Calculated properties

HgGa₄As₄S in R3m, (112̄0) face, 6.0 Å film | HLE17 | computed band gap: 1.35 eV
MgYPdAu in F-43m, (110) surface, 7.2 Å film | r2SCAN+SOC | density of states within about 0.2 eV of the Fermi level: 0.593 states/eV per atom
CsNiI3 in P63/mmc, (10-10) surface, 6.8 Å film | LDA+U+SOC (remark: not the ground state) | net magnetic moment: 0.40 μB/atom
LaZn₄ in Cmcm, (110) face, 21.3 Å film | r2SCAN+SOC | work function: 3.55 eV
CrPdAu₂ in P4/mmm | hybrid DFT (HSE06) | transverse speed of sound in a polycrystal: 1.819 km/s | elastic Debye temperature: 239.7 K
Nb₂Ti₃C₅ in R3̄m, neutral Nᵢ defect, 40-atom cell | r2SCAN+SOC | density of states within about 0.4 eV of the Fermi level: 0.271 states/eV per atom
Ca₃PtAl₃Sn₂ in P6̄2m, (101̄0) face, 18.8 Å film | DFT-PBEsol | surface energy: 0.96 J/m2
NiSn4 in P4/nbm, Al substituting for Sn, 12.5% Al | PBEsol+SOC | density of states within about 0.4 eV of the Fermi level: 0.439 states/eV per atom
Ti₂Nb₃Ta₂C₇ in Cm, neutral V(C) defect (site 3 of 7), 42-atom cell, from the pure elements | hybrid DFT (HSE06) (remark: doubtful: it includes the strain energy of another functional's geometry) | formation energy: 0.31 eV
NbBC in P6̄m2 | DFT (r2SCAN) | density: 6.918 g/cm³ | mean distance to the nearest neighbour: 1.859 Å | lattice constant a: 2.865 Å | lattice constant c: 15.63 Å | mean distance from B to its 3 nearest neighbours: 1.684 Å | mean distance from C to its 3 nearest neighbours: 1.684 Å
MgPt₅Ag₂ in C2/m, neutral Oᵢ defect, 32-atom cell, from the pure elements | DFT-PBEsol | formation energy: 1.08 eV
AlB2-type magnesium diboride in P6/mmm, Ni(Mg) defect, 1 in 8 | DFT-PBEsol | density of states within about 0.4 eV of the Fermi level: 0.236 states/eV per atom
Nb₂TiVO₈ in Imm2, (100) face, 10.0 Å film | DFT-PBEsol (remark: doubtful: a label or description may not fit the structure that was computed) | net magnetic moment: 0.22 μB/atom
LaYFe₂CGe₂ in Cm | PBEsol+DMFT | largest lasting moment of a d shell in the paramagnet: 0.230 μB | largest instantaneous moment of a d shell: 1.764 μB
Zr2AlFe7Au2 in P21, middle pair | DFT (r2SCAN) | shortest distance between the two Al atoms: 4.278 Å
Pt₃Ag₅ in R3̄m, neutral V(Pt) defect, 32-atom cell | DFT-PBEsol | density of states within about 0.4 eV of the Fermi level: 0.451 states/eV per atom